According to r2SCAN+rVV10, Ga(CH3)3 on bare Re(0001) (adsorbed as the whole molecule, 0.95 per square nanometre) (remark: at best metastable, as a reacted form is lower in r2SCAN+rVV10) has a minimum Ga-Re distance between adsorbate Ga and surface Re of 2.69 Å, a largest Δr(Ga–C) upon adsorption of 0.056 Å and a largest Δr(C–H) upon adsorption of 0.019 Å.